TlDySe2 (space group R-3m, No. 166) by DFT-HSE06 -> average effective mass of the heavier carrier (HSE06) 0.66 m_e